Simulation summary

compound & space group & system & functional & remark & result \\
\hline
clean (100) surface of germanium with p(2×2) ordering of buckled dimers & - & Zn atom (in C2H5Zn; bonded to C, and to Ge of the surface) of reacted ZnEt2 (split into C2H5Zn (on Ge) and C2H5 (on Ge)), surface coverage 0.78 nm⁻² & PBEsol ΔSCF on r2SCAN+rVV10 geometries & its lab check passed, but had no case like this; its calibration, in a metal, may not carry over; other products may be lower & Zn 2p3/2 BE (vs. E$_{vac}$ of the adsorbate-free surface, one-point calibration to experiment) 1026.78 eV \\
WCl(ads) on Si-terminated WSi$_2$(112), tetragonal phase & - & - & optB88-vdW//rev-vdW-DF2 & the same calculation in rev-vdW-DF2 missed its lab check & formation energy relative to W(s), HCl(g) and H$_2$(g) -1.11 eV \\
gas-phase dissociative ionization e⁻ + ZnCl(NMe2) → Zn(NMe2)⁺ + Cl + 2 e⁻ & - & - & CCSD(T)//ωB97X-D3(BJ) & not checked against measurements & reaction threshold energy from thermochemistry at 0 K 12.04 eV \\
melt-quenched amorphous InGaZnO$_4$ (quench rate 270 K/ps) & - & Zn atom (bonded to 4 O; 3.75 Å from the defect) at interstitial H (charge +1; as a hydroxyl; nearest metals Zn at 2.5 Å, Zn at 2.5 Å, In at 2.7 Å, Ga at 3.0 Å and Ga at 3.0 Å) & LAK on r2SCAN geometries & such values missed their lab check; a learned potential made the glass; the sign means little, as η is near 1 & C_Q (e²qQ/h) of ⁶⁷Zn -10.6 MHz \\
gaseous GaMe2(hfac) & - & name: (hexafluoroacetylacetonato)dimethylgallium & ωB97M-V//ωB97X-D3(BJ) & - & change in cation energy upon geometry optimization from the neutral structure -0.55 eV; energy change of the anion on relaxation from the neutral geometry -0.50 eV \\
a-Si$_3$N$_4$ surface bearing 4.3 NH$_2$ groups and 4.3 NH groups per nm² & - & reaction N-H* + HfCp(OMe)3 → N-Hf(C5H5)(OMe)2* + MeOH (HfCp(OMe)3 = (cyclopentadienyl)trimethoxohafnium) at a full inhibitor layer of acetylacetone (enol) (bound by Hacac + NH2* → C5H7O2* + NH3; 3.4 per nm²), less one molecule per cell,, at a gas pressure of 10 Pa, in a 1.16 nm² simulation cell & transition-state theory on optB88-vdW//r2SCAN+rVV10 & not checked against measurements; its edge-sharing tetrahedra may be unusually reactive; one patch of a glass that a learned potential made; the slab has a lower form; with estimated vibrations & Arrhenius activation energy of the surface reaction starting from the adsorbed state at 250 °C 1.73 eV; base-10 logarithm of the unimolecular rate constant from the adsorbed state in s⁻¹ at 250 °C -3.5; log10 of the backward rate constant (s⁻¹) at 250 °C 8.6; log10 of the reaction probability at 250 °C -17.5 \\
gas-phase reaction HfCl3(OCH2CF3) → HfCl3 + OCH2CF3 & - & - & a collision-limit estimate on PBE0-D3(BJ) & not checked against measurements & upper-bound log10 k(p→∞) at 200 °C, with k in s⁻¹ -35.1; upper-bound log10 k(p→∞) at 300 °C, with k in s⁻¹ -25.6; upper-bound log10 k(p→∞) at 400 °C, with k in s⁻¹ -18.9 \\
InP & P6$_3$mc & T2 (I3) stacking fault on (0001) & HSE06 on r2SCAN geometries & - & fault-induced potential step ΔV (electron potential energy), crossing towards the cation face -0.038 eV \\